- barium beryllium oxide (BaBe3O4) (space group No. 190): revPBE electron effective mass m* 0.49 m₀